Within PBEsol ΔSCF on r²SCAN+rVV10 geometries, a Cl atom (bonded to B) of intact adsorbed BCl3 on bare monoclinic-phase ZrO2 (-111) substrate (coverage 0.75 per nm²) (remark: its lab check passed, but had no case like this) is found to have a binding energy Eb of the chlorine 2p3/2 level with respect to the vacuum level of the surface without adsorbates (calibrated to one measured line) of 204.09 eV.
Cleavage through a sheet of Hf on Mo sites in the (100) plane of Mo (Im-3m) (2.52 Hf per nm² or 1 per 4 primitive cells of the plane, neutral cell, cut between atomic planes 1.58 Å apart) was studied in PBEsol on rescaled r²SCAN geometries (remark: not checked against measurements; may be of another magnetic state), where its relaxed cleavage energy (sum over both faces) equals 6.77 J/m2.
Within rev-vdW-DF2, the reaction MoBr4(g) + NH3(g) → MoN(s) + 1/2 Br2(g) + 3 HBr(g) (remark: this method missed its lab check, putting depositions too far uphill) is found to have a reaction energy (electronic) of 0.96 eV, a ΔrG at 200 °C, pi = 1 bar for every gas of -0.07 eV, a ΔrG at 300 °C, pi = 1 bar for every gas of -0.21 eV and a ΔrG at 400 °C, pi = 1 bar for every gas of -0.35 eV.
Within transition-state theory with Eckart tunneling on r²SCAN-D4//ωB97X-D3(BJ), the gas-phase protolysis MnCp2 + CH3OH → Mn(CH3O)Cp + CpH (remark: the same calculation in ωB97M-V missed its lab check on rates; a ground state's spin is unsure) is found to have a log10 k at 100 °C (high-pressure limit, k in cm³ molecule⁻¹ s⁻¹) of -15.0, a log10 k at 200 °C (high-pressure limit, k in cm³ molecule⁻¹ s⁻¹) of -14.8, a log10 k at 300 °C (high-pressure limit, k in cm³ molecule⁻¹ s⁻¹) of -14.6 and a log10 k at 400 °C (high-pressure limit, k in cm³ molecule⁻¹ s⁻¹) of -14.4.
Within HSE06 hybrid DFT, a silicon dangling bond with three silicon neighbors after chlorine addition, close to the interface of Si2N2O with Si(001) (1.0 Å into the Si from interface 2) (remark: one site in one model; the site was built around H, so may be tight; a lower structure may be missing; not checked against measurements) is found to have an energy gain on capture of a free Cl atom (positive if bound) without change of the charge state 0 of 2.57 eV, a binding energy relative to an isolated Cl atom with the Fermi level at the Si valence band maximum (positive = bound) of 2.57 eV, an Eb vs. free Cl atom (EF at Si midgap, positive if bound) of 2.57 eV and a binding energy referenced to a single Cl atom in vacuum (n-type limit with EF at the Si CBM, positive for exothermic binding) of 2.37 eV.
a (101) superlattice of rutile TiO2 and GeO2 (3 and 1 cation planes in turn, stress-free, space group P21/c) was studied in r²SCAN+rVV10 (remark: not checked against measurements), where its effective coordination number of Ge equals 6, its greatest distance of any Ge atom from its ideal site equals 0.00 Å and its greatest distance of any O atom from its ideal site equals 0.06 Å.
Within DFT-LDA, perovskite SrTiO3 with 4 Ba for Sr in 8 formula units (one quasi-random cell, (111) film at -2% biaxial strain, space group C2/c) (remark: not checked against measurements; for one orientation of the dopants; its symmetry isn't settled) is found to have a total-energy difference (strained minus stress-free cell) of 57.6 meV per formula unit and a mean biaxial stress (negative if compressive) of -8.2 GPa.
amorphous NbN with one Nb atom replaced by Ge (mean over sites) was studied in RPBE on r²SCAN geometries (remark: not checked against measurements; a learned potential made the glass; some hops differ from the host atom's; other atoms move most in some hops; some hops don't start from their lowest state; sites were chosen for an easy hop of the host's atom), where its excess activation energy of vacancy-mediated hopping over Nb's own (hop barrier difference less vacancy binding) equals -0.67 eV.
Within HSE06 on r²SCAN geometries, anatase TiO2 (I41/amd) with H at 3.12% of the O positions and a dopant density of 1.8 × 10²¹ /cm³ (periodic array of neutral dopants, at the undoped r2SCAN lattice, no spin-orbit coupling) (remark: not checked against measurements) is found to have an εF − εc for rigid undoped-host bands at matched electron concentration of 0.495 eV and a rigid-band density of states at the Fermi level of the undoped host at the same electron concentration of 7.6e+21 per eV per cm³.
Ir(211): BH2OC(CH3)(CHC(CH3)(O))* -> BHOC(CH3)(CHC(CH3)(O))* + H* was studied in harmonic transition-state theory on optB88-vdW//rev-vdW-DF2 (remark: the same calculation in rev-vdW-DF2 missed its lab check on barriers; the path may not begin at the reactant's pose; no saddle, as the path falls straight to the products), where its base-10 logarithm of the per-site reverse rate constant in s⁻¹ at 300 °C and unit coverages equals 6.1 and its log10 of the reaction probability per incident gas molecule at 300 °C equals 0.0.
Al0.75Sc0.25N:Zn,Ti (8.33 and 8.33 cat%, respectively), layered hexagonal structure with the layers fixed flat (stress-free, one quasi-random Al28Sc12Ti4Zn4N48 cell) was studied in r²SCAN+rVV10, where its mean net Bader charge of Al equals 2.51 e, its mean net Bader charge of Ti equals 2.06 e, its mean net Bader charge of Sc equals 1.88 e, its mean net Bader charge of Zn equals 1.13 e and its mean net Bader charge of N equals -2.20 e.
An O atom (bonded to 3 Ga; 3.85 Å from the defect) at interstitial H (charge +1; as a hydroxyl; nearest metals Ga at 2.5 Å, In at 2.6 Å, Ga at 2.6 Å, Ga at 2.7 Å and In at 2.8 Å) in a-In-Ga-O (cation ratio In:Ga = 1:5) was studied in LAK on r²SCAN geometries (remark: such values missed their lab check; a learned potential made the glass), where its ¹⁷O quadrupole coupling constant (C_Q) equals 5.48 MHz.
Within RPBE, Sn3/Pt(111) (unreacted with the surface) (remark: the same calculation in r2SCAN+rVV10 missed its lab check) is found to have an energy difference between heaped or upright and flat-lying structures (former minus latter) of 2.46 eV.
O-deficient site (V_O) with added H close to the a-La2O3/a-SiO2 interface (1.8 Å into the amorphous La2O3 from interface 1) was studied in HSE06 hybrid DFT (remark: one site in one model; the defect moves or rebonds away from this site; a lower structure may be missing; the passivant doesn't stay bonded at the defect; a nearby site is lower; a lower state of another sort isn't counted; includes a wider rearrangement of the stack; an unsure charge correction; not checked against measurements), where its energy gain on capture of a free H atom (positive if bound) without change of the charge state +2 equals 0.90 eV.
NH adlayer/Al-terminated D0₂₃-ZrAl3(110) (1.47 nm² cell) was studied in RPBE//rev-vdW-DF2 (remark: not checked against measurements), where its integral formation energy per adsorbate at 0.7 nm⁻², NH3(g)/H2(g) references equals -0.60 eV, its integral formation energy per adsorbate at 2.0 nm⁻², NH3(g)/H2(g) references equals -0.59 eV, its integral formation energy per adsorbate at 4.1 nm⁻², NH3(g)/H2(g) references equals -0.55 eV, its integral formation energy per adsorbate at 6.1 nm⁻², NH3(g)/H2(g) references equals -0.52 eV, its integral formation energy per adsorbate at 8.2 nm⁻², NH3(g)/H2(g) references equals -0.49 eV and its integral formation energy per adsorbate at 10.2 nm⁻², NH3(g)/H2(g) references equals -0.41 eV.
Within r²SCAN with half a core hole, an O atom (neighbours Ga at 1.93 Å (which has 4 O), In at 2.11 Å (5 O), In at 2.13 Å (5 O), In at 2.24 Å (6 O)) in amorphous 4:1:1 indium-gallium-zinc oxide (defect-free, quenched sample 5, 1 eV broadening, energy scale calibrated to ZnO's measured peak) (remark: such values missed their lab check; a learned potential made the glass) is found to have a X-ray absorption onset E_onset at the O K edge (0.25 Mb criterion) of 531.68 eV, an E_centroid (O K-edge XAS, 528–548 eV) of 539.05 eV, an O K-edge NEXAFS peak position (1st of 5) of 534.0 eV, an energy position of oxygen K-edge XANES peak 2 of 5 of 536.9 eV, an O K-edge XAS peak energy E_peak (3rd of 5) of 539.2 eV and a 4th peak energy in O K-XANES (of 5 peaks) of 543.9 eV.
The etch step (*N)2(*NH)ZrF + HF(g) → (*N)2ZrF2···*NH2 (HF adding across the Zr-N back bond (to *NH); Zr in place of the reacting Si atom; the site also has a dative bond to *NH) on β-Si3N4(0001) surface with 6.0 NH2 groups and 6.0 NH groups per nm² (1.50 nm² cell) was studied in transition-state theory on RPBE//r²SCAN+rVV10 (remark: r2SCAN+rVV10 missed its lab check on barriers), where its log10 reaction rate (s⁻¹ per free site, from gas, 1 Torr, 250 °C) equals -0.3, its log10 reaction rate (s⁻¹ per free site, from gas, 1 Torr, 600 °C) equals 1.1, its log10(k/s⁻¹) for barrier crossing from the adsorbed state at 25 °C equals 0.6, its log10(k/s⁻¹) for barrier crossing from the adsorbed state at 250 °C equals 6.1 and its log10(k/s⁻¹) for barrier crossing from the adsorbed state at 600 °C equals 9.0.
Pca2₁ ZrO2 with Ba on 6.25% and Ta on 12.5% of the cation sites (stress-free, one quasi-random Zr26Ta4Ba2O64 cell, single domain, axis 1 the long one and 3 along the polarization as counted from fluorite) was studied in HSE06 hybrid DFT (remark: not checked against measurements), where its stiffness matrix element C44 equals 80 GPa, its stiffness matrix element C55 equals 57 GPa and its stiffness matrix element C66 equals 95 GPa.
A Cl atom (in Cl5Si2; bonded to Si; accepting an H bond from O; one of 4 alike) of the adsorbed product of the step O-H* + Si2Cl6 → O-Si(SiCl3)Cl2* + HCl (SiCl3 = trichlorosilyl) on hydroxylated hexagonal La2O3(0001), with 10.0 OH per nm² (coverage 0.83 per nm²) was studied in PBEsol ΔSCF on r²SCAN+rVV10 geometries (remark: its lab check passed, but had no case like this; one of several forms of this termination; the surface is metastable, as it has a lower form; the product may have lower forms; a little less sure, as it converged slowly), where its binding energy Eb of the chlorine 2p3/2 level with respect to the vacuum level of the surface without adsorbates (calibrated to one measured line) equals 203.09 eV.
Within binary-encounter-Bethe (BEB) theory on G0W0 levels//ωB97X-D3(BJ), gaseous CF3COF (name: trifluoroacetyl fluoride) (remark: not checked against measurements) is found to have a total electron-impact ionization cross section Q_ion(15 eV) of 0.0729 Å², a total electron-impact ionization cross section Q_ion(20 eV) of 0.895 Å², a total electron-impact ionization cross section Q_ion(30 eV) of 3.44 Å², a total electron-impact ionization cross section Q_ion(50 eV) of 6.53 Å², a total electron-impact ionization cross section Q_ion(70 eV) of 7.93 Å² and a total electron-impact ionization cross section Q_ion(100 eV) of 8.63 Å².
Within HSE06 hybrid DFT, v_Se in ZnSe (in its lowest form at each charge) (remark: not checked against measurements) is found to have a (0/+2) charge transition level above the VBM of 1.58 eV, a linear pressure coefficient of ε(+2/0) − E_VBM of -150 meV/GPa and a shift per unit pressure of the (+2/0) trap depth measured from the conduction band edge, EC − ET of 222 meV/GPa.
Within HSE06 on r²SCAN geometries, a Zn atom (bonded to 4 O; 3.14 Å from the defect) at interstitial H (charge -1; as H on metal; nearest metals Zn at 1.6 Å, Zn at 1.9 Å, In at 2.2 Å, Zn at 3.0 Å and Zn at 3.1 Å) in a-In-Zn-O (cation ratio In:Zn = 1:3) (remark: such values missed their lab check; a learned potential made the glass; usually not the lowest form at this charge) is found to have a QCC C_Q for Zn-67 of 20.0 MHz.
An O atom (bonded to 1 Si at 1.66 Å and 1 As at 1.80 Å with an angle of 115°; bonded to the added As; 1.0 Å into the amorphous Si3N4 from the interface) at a Si dangling bond (backed by two N and one O) with As in place of the Si (charge 0; 0.4 Å into the amorphous Si3N4 from the interface) in a stack of Si3N4 capped with SiO2 was studied in PBEsol ΔSCF on HSE06 geometries (remark: atoms' shifts narrowly missed their lab check; one small model of the interface; includes this model's interface dipole), where its O 1s core-electron binding energy shift (ΔCEBE), zeroed at the interior average of the amorphous SiO2 film without the defect equals -1.18 eV, its initial-state part of ΔEB(O 1s) w.r.t. the mean EB of interior sites in amorphous SiO2 with the defect absent equals 0.06 eV and its ΔBE(O 1s), final-state component, w.r.t. avg. BE inside defect-free a-SiO2 equals -1.24 eV.
An O vacancy holding one H (charge 0; as H on metal; the missing O was bonded to 1 In and 2 Zn; nearest metals Zn at 1.6 Å, In at 2.1 Å, Zn at 2.3 Å, In at 2.9 Å and Zn at 3.4 Å) in a-In-Zn-O (cation ratio In:Zn = 1:1) was studied in HSE06 on r²SCAN geometries (remark: not checked against measurements; a learned potential made the glass; this form is never the stable one in HSE06), where its rms EPR linewidth ΔB_rms (whole pattern, In, Ga and H hyperfine structure) equals 301.8 mT, its rms EPR linewidth ΔB_rms (whole pattern, In, Ga and H hyperfine structure, top-contributing nucleus left out) equals 22.2 mT and its unpaired-spin participation ratio relative to the cell size (about 160 atoms) equals 0.045.
the reaction Ni(dmap)2* → Ni(CH3N(CH3)CH2C(CH3)O)(dmap)* + H* on Al/Ni-terminated NiAl(110) precovered with 2.4 CH3 per nm² (1.64 nm² cell, dmap: 1-dimethylamino-2-propoxide) was studied in rev-vdW-DF2 (remark: this method missed its lab check on clean surfaces' barriers), where its activation energy (Ea) relative to the adsorbed reactant state equals 1.30 eV and its transition-state energy relative to that on the clean surface, both referenced to the gas phase equals 0.12 eV.
Within PBEsol on HSE06 geometries, the Ga_Ge–Si_Ge complex in rutile GeO2 (P42/mnm, no. 136) (charge 0, spin 1/2, about Cs symmetry, nucleus: Ga with 6 O at 1.89 to 2.08 Å, part of the defect, 2.08 Å from the atom with the most spin) (remark: the isotropic part lacks core polarization) is found to have a ⁶⁹Ga isotropic hyperfine coupling of -29.6 MHz and a ⁶⁹Ga anisotropic hyperfine parameter b (A∥ = a + 2b) of -0.40 MHz.
The O_P–v_In complex in InP (charge -2, C3v symmetry, atom: the defect's O, with 3 In as neighbours) was studied in r2SCAN meta-GGA (remark: the cell may be too small), where its on-site force constant along the stiffest axis (all other atoms fixed) equals 9.45 eV/Å², its second-largest eigenvalue of the single-atom Hessian (all other atoms frozen) equals 9.43 eV/Å² and its on-site force constant along the softest direction (all other atoms fixed) equals 2.82 eV/Å².
Within harmonic transition-state theory on rev-vdW-DF2, the reaction Cu(dmap)2* → Cu(CH3N(CH3)CH2C(CH3)O)(dmap)* + H* on Al-terminated θ-CuAl2(001) precovered with 2.7 CH3CH(CH2)CH3 per nm² (1.83 nm² cell, dmap: 1-dimethylamino-2-propoxide) (remark: this method missed its lab check on clean surfaces' barriers; the surface itself rearranges; the layer rearranges into a higher form than its reference, and a lower one may exist; the search may have missed a lower arrangement of the layer; may be too fast, as any rise to the separated fragments isn't counted) is found to have a log10(kf/s⁻¹) at 200 °C of 1.2, a log10(kf/s⁻¹) at 300 °C of 3.4 and a log10(kf/s⁻¹) at 400 °C of 4.9.
the reaction H2O2 + Si(OH)(NHSiH3)3 → SiH3(NH2) + Si(OH)(OOH)(NHSiH3)2 in aqueous solution (undissociated molecules at 1 mol/L in pure water, no explicit solvent) was studied in DLPNO-CCSD(T)/CBS//B3LYP-D4 plus ωB97M-V/SMD solvation (remark: checked against only a few measurements), where its Gibbs free energy change for the reaction at 25 °C equals -17.7 kJ mol⁻¹.
Within RPBE on rescaled rev-vdW-DF2 geometries, outward diffusion of oxygen at the Si/Ti-terminated C54-TiSi2(131) surface (axes a < b < c, the most weakly bound atom of an adsorbed layer of 9.5 O atoms/nm² (7 per cell), with the others left on the surface, from its most stable site up to 2.15 Å deep to that on the surface) (remark: not checked against measurements) is found to have an overall ΔE‡ (no ZPE correction) of 0.68 eV.
Within r2SCAN meta-GGA, an O atom (bonded to 2 In and 1 Ga; 2.88 Å from the defect) at an O vacancy (charge 0; the missing O was bonded to 2 In and 1 Ga; nearest metals In at 1.6 Å, Ga at 1.8 Å, In at 2.7 Å, Ga at 3.0 Å and Ga at 3.3 Å) in a-In-Ga-O (cation ratio In:Ga = 1:2) (remark: such values missed their lab check; a learned potential made the glass) is found to have a ¹⁷O quadrupole coupling constant (C_Q) of 5.84 MHz and an asymmetry parameter of the nuclear quadrupole interaction of 0.33.
MoF6(g) + 7/2 SiH2I2(g) → MoSi2(s) + 3/2 SiF4(g) + 7 HI(g) was studied in rev-vdW-DF2 (remark: this method missed its lab check, putting depositions too far uphill), where its reaction energy (electronic) equals -3.43 eV, its ΔrG at 200 °C, pi = 1 bar for every gas equals -5.83 eV, its ΔrG at 300 °C, pi = 1 bar for every gas equals -6.27 eV and its ΔrG at 400 °C, pi = 1 bar for every gas equals -6.72 eV.